Calculated properties

Q: What does transition-state theory on optB88-vdW//r2SCAN+rVV10 give for MoCl5 adsorbed on a full inhibitor layer of aniline (bound by aniline → C6H6N* + ½ H2; 4.0 per nm²) on Ru(0001) surface covered by a quarter monolayer of oxygen on hcp sites in a (2×2) pattern (1.76 nm² supercell, gas pressure 10 Pa) (remark: not checked against measurements; each molecule is taken to wait as the bound ion; the adsorbed precursor is ionized, so this holds only at about one per cell; with estimated vibrations)?
A: The log10 of the equilibrium fractional coverage by the intact molecule at 400 °C, ignoring reactions is -2.1.

Q: What does rev-vdW-DF2//r2SCAN+rVV10 give for the reaction [C6H13BO2]* + Ru(tmm)(CO)3 → [C6H13BO2]Ru(tmm)(CO)2* + CO (Ru(tmm)(CO)3 = tricarbonyl(trimethylenemethane)ruthenium) at a full inhibitor layer of pinacolborane (bound by HBpin → HBpin*; 2.2 per nm²) on clean (100) surface of TiN (lateral cell area: 1.78 nm²) (remark: not checked against measurements; a structure isn't fully relaxed; from a constrained structure, not a true saddle; other bonds change too)?
A: The ETS relative to the separated reactants is 3.69 eV and the reaction barrier from the adsorbed state is 4.02 eV.

Q: What does optB88-vdW//r2SCAN+rVV10 give for the reaction HfCl4 → HfCl3* + Cl* at a full inhibitor layer of benzoic acid (bound by PhCOOH → C7H5O2* + ½ H2; 5.4 per nm²), less one molecule per cell, on bare Cu(111) (1.48 nm² cell) (remark: not checked against measurements; the inhibitors move aside, over an unknown barrier)?
A: The ΔEr for forming the adsorbed products from the non-interacting reactants is 0.01 eV.

Task: estimate the r2SCAN+rVV10 result for the reaction HfCl4 → HfCl3* + Cl* on a-HfO2 (F coverage: 6.7 nm⁻²) (lateral cell area: 1.19 nm²) (remark: an unconfirmed saddle; one patch of a glass that a learned potential made; the saddle may be that of another motion; the slab has a lower form).
Answer: Hf–F separation at the saddle point for the bond that forms 2.10 angstrom, Cl–Hf separation at the saddle point for the bond that forms 2.73 angstrom, dTS(Hf–Cl) of the bond cleaved in the reaction 2.63 angstrom and lower bound on the imaginary frequency along the reaction coordinate at the transition state 23 cm-1